Relaxed structures from a DFT study of ZrCp(NMe2)3 adsorbed on Si0.5Ge0.5(100), with OH on each dimer's Si and H on its Ge, on alternate sides of the row

They can include metastable forms and reference structures, such as a clean host or a free molecule. Learned potentials proposed many of the starting structures, and made any amorphous part.

A slab (C11Ge28H47N3O4Si28Zr), relaxed in r2SCAN+rVV10 with the first 32 atoms held:
122
Lattice="11.0667 0 0 0 11.0667 0 0 0 35" pbc="T T F"
H 3.598 0.842 5.015
H 9.121 0.841 5.006
H 4.704 1.916 5.021
H 10.257 1.954 5.036
H 0.807 3.582 5.037
H 6.372 3.599 5.017
H 1.93 4.685 5.029
H 7.483 4.721 5.046
H 9.133 6.326 5.044
H 3.584 6.371 5
H 4.724 7.489 5.036
H 10.237 7.505 5.044
H 0.831 9.102 5.049
H 6.342 9.119 5.042
H 1.928 10.234 5.017
H 7.467 10.225 5.018
Ge 2.767 0 5.959
Ge 8.3 0 5.959
Si 0 2.767 5.959
Ge 5.533 2.767 5.959
Ge 2.767 5.533 5.959
Si 8.3 5.533 5.959
Si 0 8.3 5.959
Si 5.533 8.3 5.959
Si 1.383 1.383 7.343
Ge 6.917 1.383 7.343
Si 4.15 4.15 7.343
Ge 9.683 4.15 7.343
Si 1.383 6.917 7.343
Si 6.917 6.917 7.343
Ge 4.15 9.683 7.343
Ge 9.683 9.683 7.343
Si 2.721 2.813 8.674
Si 0.047 5.52 8.702
Ge 5.536 5.529 8.721
Ge 2.756 8.271 8.741
Si 8.259 8.305 8.69
Si 5.548 11.051 8.713
Ge 0.003 0.038 8.762
Ge 8.331 2.738 8.787
Ge 4.119 1.394 9.982
Ge 9.667 6.906 9.995
Si 1.365 4.139 10.132
Si 6.936 4.162 10.064
Si 1.397 9.687 10.061
Si 9.718 1.396 10.221
Ge 4.162 6.91 10.22
Ge 6.904 9.669 10.164
Si 2.777 11.051 11.341
Ge 5.525 2.788 11.378
Si 8.283 5.544 11.361
Ge 11.055 8.321 11.393
Si 0.029 2.776 11.563
Ge 2.726 5.492 11.626
Si 5.543 8.296 11.626
Ge 8.343 11.059 11.626
Si 1.446 1.289 12.778
Si 6.984 6.837 12.838
Si 4.092 9.762 12.818
Ge 6.842 1.442 12.921
Ge 9.639 4.243 12.857
Si 9.756 9.608 12.928
Ge 4.222 4.093 12.977
Ge 1.293 6.978 12.966
Si 5.023 0.43 14.089
Ge 3.265 2.136 14.097
Ge 8.784 7.774 14.133
Ge 2.255 8.92 14.104
Si 0.48 10.627 14.06
Ge 7.771 3.336 14.158
Si 6.053 5.115 14.165
Si 10.523 6.035 14.179
O 0.046 0.037 15.595
H 2.808 2.361 15.556
H 8.209 2.947 15.586
O 5.664 5.719 15.625
H 8.345 8.147 15.559
H 2.676 8.66 15.561
O 5.401 10.996 15.632
O 10.822 5.51 15.716
H 6.153 0.37 16.036
H 0.568 0.755 15.963
H 3.221 6.452 15.994
H 0.559 5.813 16.157
H 5.676 5.237 16.53
H 2.961 3.917 16.769
C 2.728 6.122 16.897
H 5.218 7.81 16.9
H 6.252 2.891 17.106
C 2.612 4.774 17.323
H 7.829 4.764 17.38
H 4.659 9.34 17.605
H 6.362 8.865 17.716
C 5.331 8.485 17.756
H 4.678 2.959 17.914
C 2.134 6.945 17.886
H 2.071 8.023 17.858
C 5.718 3.281 17.987
N 5.817 4.733 18.064
C 7.218 5.13 18.217
H 7.305 6.217 18.24
C 1.956 4.763 18.569
H 6.158 2.797 18.87
Zr 4.243 5.939 18.899
C 1.673 6.105 18.925
N 5.077 7.799 19.012
H 7.658 4.725 19.14
H 1.723 3.886 19.156
H 1.184 6.435 19.829
C 5.239 8.681 20.145
H 4.575 9.556 20.075
H 6.269 9.063 20.207
H 6.154 5.739 20.704
N 4.077 5.36 20.852
H 5.012 8.16 21.077
H 2.105 4.891 21.375
C 5.418 5.343 21.416
H 5.737 4.328 21.688
C 3.106 4.881 21.802
H 3.329 3.852 22.124
H 5.483 5.97 22.317
H 3.096 5.504 22.708

A slab (C11Ge28H47N3O4Si28Zr), relaxed in r2SCAN+rVV10 with the first 32 atoms held:
122
Lattice="11.0667 0 0 0 11.0667 0 0 0 35" pbc="T T F"
H 3.598 0.842 5.015
H 9.121 0.841 5.006
H 4.704 1.916 5.021
H 10.257 1.954 5.036
H 0.807 3.582 5.037
H 6.372 3.599 5.017
H 1.93 4.685 5.029
H 7.483 4.721 5.046
H 9.133 6.326 5.044
H 3.584 6.371 5
H 4.724 7.489 5.036
H 10.237 7.505 5.044
H 0.831 9.102 5.049
H 6.342 9.119 5.042
H 1.928 10.234 5.017
H 7.467 10.225 5.018
Ge 2.767 0 5.959
Ge 8.3 0 5.959
Si 0 2.767 5.959
Ge 5.533 2.767 5.959
Ge 2.767 5.533 5.959
Si 8.3 5.533 5.959
Si 0 8.3 5.959
Si 5.533 8.3 5.959
Si 1.383 1.383 7.343
Ge 6.917 1.383 7.343
Si 4.15 4.15 7.343
Ge 9.683 4.15 7.343
Si 1.383 6.917 7.343
Si 6.917 6.917 7.343
Ge 4.15 9.683 7.343
Ge 9.683 9.683 7.343
Si 2.723 2.812 8.669
Si 0.035 5.525 8.713
Ge 5.542 5.53 8.723
Ge 2.769 8.264 8.74
Si 8.253 8.303 8.69
Si 5.547 11.044 8.718
Ge 0.002 0.043 8.754
Ge 8.329 2.744 8.784
Ge 4.119 1.395 9.98
Ge 9.629 6.895 10.015
Si 1.406 9.692 10.035
Si 1.377 4.144 10.124
Si 6.945 4.169 10.072
Si 9.715 1.399 10.21
Ge 4.186 6.917 10.23
Ge 6.888 9.644 10.175
Ge 11.054 8.331 11.345
Si 2.777 11.048 11.334
Ge 5.534 2.788 11.367
Si 8.244 5.547 11.427
Si 0.04 2.777 11.538
Ge 2.755 5.49 11.619
Ge 8.329 11.056 11.598
Si 5.57 8.256 11.69
Si 1.43 1.282 12.757
Ge 9.689 4.253 12.845
Si 4.093 9.768 12.821
Ge 6.848 1.445 12.904
Ge 1.314 7.014 12.905
Si 9.755 9.611 12.875
Ge 4.244 4.071 12.977
Si 6.909 6.718 13.005
Si 0.445 10.637 14.031
Si 4.997 0.472 14.081
Ge 3.214 2.155 14.088
Ge 7.849 3.318 14.125
Si 10.589 6.07 14.138
Ge 8.811 7.771 14.077
Ge 2.22 8.953 14.09
Si 5.915 4.912 14.519
H 3.228 6.122 14.782
H 4.99 7.947 14.779
H 2.754 2.466 15.529
H 8.351 2.773 15.486
H 8.523 8.213 15.532
O 11.049 0.045 15.558
H 2.566 8.659 15.562
O 5.383 0.131 15.677
O 0.04 5.69 15.672
C 5.379 7.516 15.709
C 3.644 5.877 15.765
N 5.117 6.078 15.787
H 6.447 7.713 15.758
H 6.218 10.738 15.8
H 5.862 2.874 15.92
H 0.577 0.664 15.991
O 5.603 3.801 15.986
H 3.387 4.838 15.987
H 8.254 5.794 16.162
H 10.431 5.519 16.337
H 3.173 6.531 16.497
H 4.881 8.024 16.539
H 4.385 2.027 17.147
C 8.048 5.657 17.216
H 8.346 3.469 17.507
Zr 5.624 5.052 17.842
C 8.093 4.432 17.924
H 7.506 7.712 17.873
C 7.63 6.667 18.113
C 4.419 2.063 18.233
H 5.115 1.282 18.576
H 3.42 1.781 18.6
H 2.282 6.707 18.55
N 4.792 3.372 18.716
H 2.776 5.014 18.732
N 4.368 6.4 18.818
H 3.898 8.462 18.751
C 2.98 6.032 19.067
H 5.594 8.097 19.083
C 7.695 4.684 19.254
C 4.574 7.761 19.266
C 7.401 6.063 19.369
H 7.612 3.948 20.039
H 2.748 6.093 20.141
C 4.729 3.398 20.167
H 7.062 6.565 20.263
H 4.369 7.864 20.343
H 3.712 3.17 20.521
H 5.402 2.652 20.618
H 4.996 4.382 20.56

A slab (C11Ge28H47N3O4Si28Zr), relaxed in r2SCAN+rVV10 with the first 32 atoms held:
122
Lattice="11.0667 0 0 0 11.0667 0 0 0 35" pbc="T T F"
H 3.598 0.842 5.015
H 9.121 0.841 5.006
H 4.704 1.916 5.021
H 10.257 1.954 5.036
H 0.807 3.582 5.037
H 6.372 3.599 5.017
H 1.93 4.685 5.029
H 7.483 4.721 5.046
H 9.133 6.326 5.044
H 3.584 6.371 5
H 4.724 7.489 5.036
H 10.237 7.505 5.044
H 0.831 9.102 5.049
H 6.342 9.119 5.042
H 1.928 10.234 5.017
H 7.467 10.225 5.018
Ge 2.767 0 5.959
Ge 8.3 0 5.959
Si 0 2.767 5.959
Ge 5.533 2.767 5.959
Ge 2.767 5.533 5.959
Si 8.3 5.533 5.959
Si 0 8.3 5.959
Si 5.533 8.3 5.959
Si 1.383 1.383 7.343
Ge 6.917 1.383 7.343
Si 4.15 4.15 7.343
Ge 9.683 4.15 7.343
Si 1.383 6.917 7.343
Si 6.917 6.917 7.343
Ge 4.15 9.683 7.343
Ge 9.683 9.683 7.343
Si 2.723 2.808 8.675
Si 0.05 5.516 8.7
Ge 5.539 5.528 8.724
Ge 2.756 8.273 8.741
Si 8.258 8.305 8.688
Si 5.547 11.053 8.714
Ge 0 0.043 8.762
Ge 8.331 2.738 8.787
Ge 4.118 1.392 9.989
Ge 9.669 6.905 9.985
Si 1.365 4.131 10.131
Si 6.937 4.157 10.071
Si 1.4 9.695 10.056
Si 9.714 1.397 10.226
Ge 4.163 6.912 10.219
Ge 6.905 9.672 10.162
Ge 5.528 2.779 11.389
Si 8.298 5.539 11.356
Ge 11.056 8.325 11.374
Si 2.777 11.048 11.353
Si 0.032 2.769 11.569
Ge 2.727 5.487 11.616
Si 5.539 8.307 11.625
Ge 8.335 11.063 11.633
Si 1.446 1.281 12.793
Si 6.99 6.84 12.813
Si 4.089 9.763 12.839
Ge 6.824 1.424 12.949
Ge 9.649 4.241 12.867
Ge 1.297 6.984 12.934
Si 9.769 9.612 12.915
Ge 4.216 4.091 12.978
Si 4.978 0.452 14.135
Ge 3.233 2.168 14.131
Ge 7.765 3.332 14.141
Si 6.061 5.119 14.134
Ge 8.791 7.777 14.108
Ge 2.263 8.884 14.123
Si 0.492 10.604 14.074
Si 10.554 6.052 14.167
H 8.34 8.174 15.53
O 0.028 0.007 15.601
H 2.764 2.464 15.571
H 8.188 2.967 15.578
O 5.763 5.76 15.606
H 2.664 8.544 15.57
O 5.277 0.066 15.727
O 11.058 5.664 15.693
H 5.815 10.35 15.881
H 0.628 0.614 16.045
H 10.382 5.528 16.369
H 5.091 2.94 16.474
H 5.604 5.225 16.452
H 8.108 5.793 16.477
H 3.401 4.725 16.763
H 6.002 7.638 17.001
C 5.343 3.112 17.532
C 8.427 5.653 17.501
H 4.655 8.618 17.579
H 6.366 2.771 17.684
H 8.433 3.436 17.725
C 3.773 4.892 17.783
C 5.662 8.258 17.836
N 5.184 4.514 17.9
H 6.32 9.141 17.909
H 3.637 5.949 18.016
H 4.68 2.461 18.119
C 8.563 4.409 18.172
H 8.684 7.745 18.226
C 8.704 6.685 18.432
H 3.14 4.299 18.459
Zr 6.508 5.65 19.136
N 5.647 7.51 19.081
C 8.903 4.674 19.512
C 8.985 6.078 19.677
H 4.16 8.682 20.008
C 5.187 8.329 20.181
H 9.065 3.932 20.279
H 5.817 9.222 20.31
H 4.2 5.217 20.431
H 9.218 6.6 20.594
N 6.209 5.114 21.088
H 5.205 7.765 21.114
C 4.783 4.942 21.318
H 4.53 3.902 21.566
H 8.029 4.976 22.115
H 4.431 5.58 22.142
C 6.966 4.801 22.274
H 6.832 3.753 22.579
H 6.646 5.425 23.122

A slab (C11Ge28H47N3O4Si28Zr), relaxed in r2SCAN+rVV10 with the first 32 atoms held:
122
Lattice="11.0667 0 0 0 11.0667 0 0 0 35" pbc="T T F"
H 3.598 0.842 5.015
H 9.121 0.841 5.006
H 4.704 1.916 5.021
H 10.257 1.954 5.036
H 0.807 3.582 5.037
H 6.372 3.599 5.017
H 1.93 4.685 5.029
H 7.483 4.721 5.046
H 9.133 6.326 5.044
H 3.584 6.371 5
H 4.724 7.489 5.036
H 10.237 7.505 5.044
H 0.831 9.102 5.049
H 6.342 9.119 5.042
H 1.928 10.234 5.017
H 7.467 10.225 5.018
Ge 2.767 0 5.959
Ge 8.3 0 5.959
Si 0 2.767 5.959
Ge 5.533 2.767 5.959
Ge 2.767 5.533 5.959
Si 8.3 5.533 5.959
Si 0 8.3 5.959
Si 5.533 8.3 5.959
Si 1.383 1.383 7.343
Ge 6.917 1.383 7.343
Si 4.15 4.15 7.343
Ge 9.683 4.15 7.343
Si 1.383 6.917 7.343
Si 6.917 6.917 7.343
Ge 4.15 9.683 7.343
Ge 9.683 9.683 7.343
Si 2.723 2.81 8.676
Si 0.048 5.519 8.709
Ge 5.535 5.53 8.721
Ge 2.768 8.263 8.738
Si 8.256 8.3 8.689
Si 5.543 11.053 8.723
Ge 0.002 0.041 8.754
Ge 8.328 2.747 8.78
Ge 4.125 1.409 10.002
Ge 9.652 6.897 10.002
Si 1.411 9.692 10.035
Si 1.382 4.146 10.137
Si 6.928 4.157 10.065
Si 9.714 1.404 10.202
Ge 4.16 6.897 10.23
Ge 6.889 9.646 10.167
Si 2.773 11.051 11.337
Ge 5.52 2.817 11.41
Si 8.255 5.537 11.378
Ge 0.004 8.324 11.352
Si 0.036 2.774 11.542
Ge 8.331 11.062 11.583
Ge 2.782 5.447 11.659
Si 5.533 8.271 11.659
Si 1.466 1.314 12.768
Ge 9.624 4.215 12.838
Si 4.061 9.749 12.829
Ge 6.814 1.393 12.899
Si 6.99 6.821 12.903
Ge 1.316 6.978 12.919
Si 9.791 9.66 12.852
Ge 4.367 4.171 13.09
Si 0.475 10.663 14.031
Si 4.989 0.413 14.096
Ge 3.278 2.185 14.081
Si 10.501 6.086 14.07
Ge 8.822 7.863 14.053
Ge 2.198 8.927 14.105
Ge 7.786 3.224 14.159
Si 6.284 5.189 14.519
H 4.689 7.566 14.701
H 3.197 5.697 15.138
H 2.758 2.393 15.53
H 8.317 2.773 15.545
H 8.475 8.24 15.506
O 11.061 0.049 15.561
H 2.534 8.634 15.579
O 5.387 10.933 15.623
O 10.647 5.691 15.699
C 5.15 7.327 15.668
H 6.151 7.759 15.693
H 8.49 5.474 15.795
H 0.179 4.965 15.9
O 7.536 5.601 15.911
N 5.192 5.858 15.871
C 3.805 5.407 16.006
H 6.091 0.35 16.063
H 0.648 0.549 16.058
H 3.754 4.329 16.129
H 5.732 3.034 16.367
H 4.553 7.788 16.453
H 3.371 5.879 16.892
H 4.423 2.291 17.29
C 5.413 2.759 17.381
H 9.418 4.009 17.411
H 6.109 1.98 17.744
H 9.637 6.656 17.833
Zr 6.629 5.514 17.865
H 7.289 8.498 17.963
H 5.695 9.255 17.987
C 8.986 4.559 18.234
N 5.391 3.906 18.258
C 9.095 5.962 18.458
C 6.341 8.531 18.508
N 5.729 7.225 18.563
H 3.753 7.932 18.803
C 8.21 4.01 19.271
H 4.014 6.254 19.291
C 4.474 7.246 19.276
H 7.938 2.97 19.377
H 6.546 8.934 19.513
H 3.916 3.148 19.551
C 4.945 3.533 19.58
C 8.389 6.261 19.637
H 5.576 2.746 20.029
C 7.821 5.064 20.13
H 8.27 7.24 20.073
H 4.952 4.39 20.256
H 4.596 7.579 20.32
H 7.213 4.971 21.017

A slab (C11Ge28H47N3O4Si28Zr), relaxed in r2SCAN+rVV10 with the first 32 atoms held:
122
Lattice="11.0667 0 0 0 11.0667 0 0 0 35" pbc="T T F"
H 3.598 0.842 5.015
H 9.121 0.841 5.006
H 4.704 1.916 5.021
H 10.257 1.954 5.036
H 0.807 3.582 5.037
H 6.372 3.599 5.017
H 1.93 4.685 5.029
H 7.483 4.721 5.046
H 9.133 6.326 5.044
H 3.584 6.371 5
H 4.724 7.489 5.036
H 10.237 7.505 5.044
H 0.831 9.102 5.049
H 6.342 9.119 5.042
H 1.928 10.234 5.017
H 7.467 10.225 5.018
Ge 2.767 0 5.959
Ge 8.3 0 5.959
Si 0 2.767 5.959
Ge 5.533 2.767 5.959
Ge 2.767 5.533 5.959
Si 8.3 5.533 5.959
Si 0 8.3 5.959
Si 5.533 8.3 5.959
Si 1.383 1.383 7.343
Ge 6.917 1.383 7.343
Si 4.15 4.15 7.343
Ge 9.683 4.15 7.343
Si 1.383 6.917 7.343
Si 6.917 6.917 7.343
Ge 4.15 9.683 7.343
Ge 9.683 9.683 7.343
Si 2.725 2.811 8.673
Si 0.047 5.519 8.706
Ge 5.532 5.53 8.723
Ge 2.757 8.273 8.742
Si 8.258 8.307 8.686
Si 5.546 11.05 8.714
Ge 0.004 0.037 8.762
Ge 8.333 2.741 8.784
Ge 4.117 1.391 9.986
Ge 9.661 6.909 9.992
Si 1.376 4.141 10.131
Si 6.931 4.157 10.062
Si 1.403 9.691 10.063
Si 9.721 1.399 10.217
Ge 4.154 6.908 10.226
Ge 6.901 9.664 10.163
Ge 5.534 2.772 11.38
Si 8.265 5.553 11.354
Ge 0 8.312 11.384
Si 2.774 11.059 11.357
Si 0.046 2.772 11.554
Ge 2.729 5.486 11.645
Si 5.532 8.296 11.631
Ge 8.338 11.066 11.612
Si 1.457 1.301 12.809
Ge 9.649 4.247 12.81
Si 4.086 9.762 12.827
Ge 6.842 1.424 12.934
Si 6.955 6.827 12.855
Si 9.774 9.631 12.89
Ge 4.247 4.082 12.978
Ge 1.285 6.974 12.987
Si 5.015 0.415 14.119
Ge 3.281 2.154 14.135
Ge 7.814 3.324 14.114
Ge 8.771 7.815 14.068
Ge 2.254 8.915 14.122
Si 0.483 10.623 14.067
Si 6.066 5.083 14.215
Si 10.453 6.066 14.151
H 3.452 5.954 15.202
H 2.148 4.764 15.332
H 8.339 2.913 15.501
H 8.418 8.19 15.516
O 0.003 0.003 15.597
H 2.859 2.453 15.594
H 2.667 8.637 15.58
O 5.361 10.905 15.642
O 5.711 5.518 15.727
O 10.533 5.694 15.772
C 2.69 5.565 15.877
H 0.193 5.125 16.045
H 0.63 0.545 16.085
H 1.97 6.378 16.063
H 5.773 0.451 16.26
H 6.11 2.573 16.32
H 5.63 8.049 16.573
H 7.506 6.604 16.744
N 3.266 5.092 17.102
H 7.081 8.93 17.066
C 6.132 2.873 17.359
C 6.369 8.156 17.369
H 1.684 3.76 17.549
H 8.145 3.799 17.545
N 7.041 6.867 17.611
Zr 5.252 5.224 17.731
C 7.198 3.544 17.998
C 2.224 4.623 17.984
H 4.097 2.323 18.073
H 1.474 5.408 18.18
H 3.187 7.389 18.174
C 5.06 2.765 18.278
H 5.869 8.466 18.285
H 8.745 7.831 18.435
H 8.641 6.084 18.727
C 8.062 7.003 18.655
H 2.625 4.314 18.951
C 3.57 7.388 19.196
C 6.783 3.856 19.311
N 4.609 6.39 19.372
H 3.932 8.405 19.419
C 5.465 3.372 19.487
H 7.573 7.195 19.611
H 2.723 7.205 19.878
H 7.376 4.368 20.054
H 4.868 3.468 20.381
C 5.083 6.458 20.735
H 5.858 5.72 20.934
H 5.499 7.451 20.979
H 4.263 6.287 21.454

A slab (C11Ge28H47N3O4Si28Zr), relaxed in r2SCAN+rVV10 with the first 32 atoms held:
122
Lattice="11.0667 0 0 0 11.0667 0 0 0 35" pbc="T T F"
H 3.598 0.842 5.015
H 9.121 0.841 5.006
H 4.704 1.916 5.021
H 10.257 1.954 5.036
H 0.807 3.582 5.037
H 6.372 3.599 5.017
H 1.93 4.685 5.029
H 7.483 4.721 5.046
H 9.133 6.326 5.044
H 3.584 6.371 5
H 4.724 7.489 5.036
H 10.237 7.505 5.044
H 0.831 9.102 5.049
H 6.342 9.119 5.042
H 1.928 10.234 5.017
H 7.467 10.225 5.018
Ge 2.767 0 5.959
Ge 8.3 0 5.959
Si 0 2.767 5.959
Ge 5.533 2.767 5.959
Ge 2.767 5.533 5.959
Si 8.3 5.533 5.959
Si 0 8.3 5.959
Si 5.533 8.3 5.959
Si 1.383 1.383 7.343
Ge 6.917 1.383 7.343
Si 4.15 4.15 7.343
Ge 9.683 4.15 7.343
Si 1.383 6.917 7.343
Si 6.917 6.917 7.343
Ge 4.15 9.683 7.343
Ge 9.683 9.683 7.343
Si 2.728 2.808 8.674
Si 0.046 5.517 8.705
Ge 5.539 5.524 8.722
Ge 2.757 8.274 8.742
Si 8.257 8.309 8.686
Si 5.547 11.051 8.717
Ge 11.062 0.041 8.757
Ge 8.333 2.739 8.789
Ge 4.121 1.392 9.993
Ge 9.656 6.909 9.989
Si 1.37 4.129 10.128
Si 6.932 4.152 10.072
Si 1.392 9.696 10.051
Si 9.716 1.392 10.226
Ge 4.17 6.911 10.215
Ge 6.911 9.675 10.168
Si 2.755 11.062 11.343
Ge 5.545 2.762 11.402
Si 8.268 5.552 11.36
Ge 11.056 8.321 11.373
Si 0.043 2.759 11.563
Ge 2.74 5.482 11.609
Si 5.542 8.306 11.624
Ge 8.342 11.065 11.647
Si 1.455 1.293 12.823
Ge 9.647 4.24 12.815
Si 4.082 9.774 12.791
Si 6.978 6.852 12.859
Ge 1.309 6.976 12.923
Si 9.781 9.615 12.922
Ge 6.841 1.419 12.989
Ge 4.225 4.081 12.967
Si 4.984 0.403 14.134
Ge 3.268 2.167 14.147
Ge 7.793 3.36 14.141
Si 10.556 6.025 14.12
Ge 8.826 7.765 14.106
Ge 2.282 8.879 14.092
Si 0.509 10.593 14.086
Si 6.046 5.098 14.152
H 2.689 8.513 15.53
H 2.82 2.508 15.584
H 8.273 3.085 15.583
H 8.445 8.11 15.556
O 5.233 10.787 15.599
O 0.05 11.012 15.63
O 5.584 5.461 15.696
O 10.985 5.58 15.661
H 8.056 0.634 15.938
H 10.416 4.928 16.08
H 5.926 6.246 16.142
H 0.738 0.341 16.175
H 5.826 0.061 16.33
H 6.242 8.553 16.269
H 6.336 2.278 16.817
H 8.318 10.199 16.828
C 8.095 0.191 16.944
H 3.149 10.176 17.081
C 6.099 8.269 17.302
H 2.481 0.708 17.396
H 3.892 8.011 17.432
H 8.942 0.663 17.461
N 6.849 0.392 17.669
C 6.544 1.817 17.794
C 4.854 8.02 17.922
C 2.776 10.823 17.874
H 8.168 8.323 18.143
H 7.386 2.366 18.237
C 7.108 8.179 18.297
H 1.868 10.369 18.302
H 5.665 1.976 18.423
N 3.789 -0.001 18.88
Zr 5.688 10.24 18.924
C 5.091 7.783 19.297
H 3.04 1.907 19.395
C 6.484 7.875 19.527
C 3.304 0.947 19.866
H 4.336 7.56 20.037
H 8.121 0.835 20.169
H 2.399 0.579 20.373
H 6.982 7.748 20.476
H 4.064 1.145 20.623
N 6.404 10.856 20.742
C 7.643 0.453 21.072
H 4.818 9.798 21.632
H 8.351 10.84 21.571
H 7.474 1.3 21.753
C 5.745 10.313 21.91
H 6.379 9.593 22.451
H 5.466 0.04 22.619
